{"compound": "monoclinic ordered In0.75Ga0.25N", "space_group": "Pm, No. 6", "method": "PET-MAD-S 1.6 (machine-learned potential)", "Debye temperature from elastic constants [K]": 421.8}
{"compound": "cubic ordered HgSe0.25S0.75", "space_group": "P-43m, No. 215", "method": "PET-MAD-S 1.6 (machine-learned potential)", "Debye temperature from elastic constants [K]": 144.8}
{"compound": "cubic ordered Zn0.75Hg0.25Te", "space_group": "P-43m, No. 215", "method": "MACE-MPA-0 (machine-learned potential)", "Debye temperature from elastic constants [K]": 181.4}
{"compound": "cubic ordered In0.25Ga0.75Sb", "space_group": "P-43m, No. 215", "method": "PBEsol", "remark": "doubtful: the k-mesh, or the interpolation on it, may be too coarse", "Debye temperature from elastic constants [K]": 186.1}
{"compound": "tetragonal CsPbI2Cl", "space_group": "P4/mmm, No. 123", "method": "PET-OMAD-S (machine-learned potential)", "Debye temperature from elastic constants [K]": 111.6}
{"compound": "orthorhombic NiZnAs2Te2", "space_group": "Pmn21, No. 31", "method": "PBEsol", "Debye temperature from elastic constants [K]": 199.7}
{"compound": "CuAu-ordered In0.5Ga0.5P", "method": "GFN1-xTB (tight binding)", "Debye temperature from elastic constants [K]": 318.8}
{"compound": "monoclinic InGaScN3", "space_group": "P21, No. 4", "method": "PET-OMat-S+D3(BJ) (machine-learned potential)", "Debye temperature from elastic constants [K]": 449.7}
{"compound": "TaMo", "space_group": "Pm-3m", "method": "optB88-vdW", "Debye temperature from elastic constants [K]": 320.8}
{"compound": "AgPd3", "space_group": "Pm-3m", "method": "PBE", "Debye temperature from elastic constants [K]": 260.0}
{"compound": "hexagonal YMn6Sn2Si2Ge2", "space_group": "P6/mmm, No. 191", "method": "MACE-MPA-0 (machine-learned potential)", "Debye temperature from elastic constants [K]": 438.6}
{"compound": "Cd4S3O", "space_group": "Pm-3m", "method": "MACE-MPA-0 (machine-learned potential)", "Debye temperature from elastic constants [K]": 284.0}
{"compound": "cubic CuNi3", "space_group": "Pm-3m, No. 221", "method": "PET-OMat-S (machine-learned potential)", "Debye temperature from elastic constants [K]": 442.3}
{"compound": "monoclinic Te5Se", "space_group": "C2, No. 5", "method": "r²SCAN+D3(BJ)", "Debye temperature from elastic constants [K]": 157.8}
{"compound": "orthorhombic ordered In0.5Ga0.25Al0.25Sb", "space_group": "Pmm2, No. 25", "method": "r²SCAN", "Debye temperature from elastic constants [K]": 236.0}
{"compound": "tetragonal HfTaC2", "space_group": "P4/mmm, No. 123", "method": "PBEsol", "Debye temperature from elastic constants [K]": 584.4}
{"compound": "NaScHgCd", "space_group": "P4mm", "method": "PBEsol", "Debye temperature from elastic constants [K]": 194.2}
{"compound": "monoclinic Hf2TaNb2CN4", "space_group": "Cm, No. 8", "method": "PET-OMat-S (machine-learned potential)", "Debye temperature from elastic constants [K]": 477.5}
{"compound": "tetragonal ordered Al0.5In0.5P", "space_group": "P-4m2, No. 115", "method": "PBE", "Debye temperature from elastic constants [K]": 377.6}
{"compound": "trigonal ordered Mg0.125Cd0.375Zn0.5O", "space_group": "P3m1, No. 156", "method": "MACE-MPA-0 (machine-learned potential)", "Debye temperature from elastic constants [K]": 318.7}
{"compound": "Sc2AlRu", "space_group": "P4/mmm", "method": "PBEsol", "Debye temperature from elastic constants [K]": 440.0}
{"compound": "orthorhombic ordered AlAs0.5Sb0.5", "space_group": "Pmn21, No. 31", "method": "PET-OMAD-S+D3(BJ) (machine-learned potential)", "Debye temperature from elastic constants [K]": 312.9}
{"compound": "cubic ordered CdTe0.75Se0.25", "space_group": "P-43m, No. 215", "method": "SevenNet-l3i5 (machine-learned potential)", "Debye temperature from elastic constants [K]": 154.4}
{"compound": "cubic Hf4C3N", "space_group": "Pm-3m, No. 221", "method": "CHGNet 0.3.0 (machine-learned potential)", "Debye temperature from elastic constants [K]": 381.2}
{"compound": "monoclinic ordered LaAu3Sn0.5Si0.5Al", "space_group": "C2/m, No. 12", "method": "PET-OMAD-S (machine-learned potential)", "Debye temperature from elastic constants [K]": 211.5}
{"compound": "Cr6Cu2CN", "space_group": "Fm-3m", "method": "PBEsol", "Debye temperature from elastic constants [K]": 566.1}
{"compound": "cubic Ba2RuSnO6", "space_group": "Fm-3m, No. 225", "method": "MACE-MPA-0 (machine-learned potential)", "Debye temperature from elastic constants [K]": 433.1}
{"compound": "tetragonal Zn2CdF2Br4", "space_group": "I4/mmm, No. 139", "method": "PBEsol", "Debye temperature from elastic constants [K]": 210.8}
{"compound": "cubic Ba4TiSn3O12", "space_group": "Im-3m, No. 229", "method": "rigid-ion Morse (force field)", "Debye temperature from elastic constants [K]": 501.7}
{"compound": "orthorhombic SnAl2O4", "space_group": "Ama2, No. 40", "method": "SevenNet-0+D3(BJ) (machine-learned potential)", "Debye temperature from elastic constants [K]": 389.1}
{"compound": "hexagonal LaYCl6", "space_group": "P-6, No. 174", "method": "PET-OMat-S+D3(BJ) (machine-learned potential)", "Debye temperature from elastic constants [K]": 265.2}
{"compound": "orthorhombic ordered Ga0.5Al0.5P0.5Sb0.5", "space_group": "P2221, No. 17", "method": "MACE-MPA-0 (machine-learned potential)", "Debye temperature from elastic constants [K]": 321.5}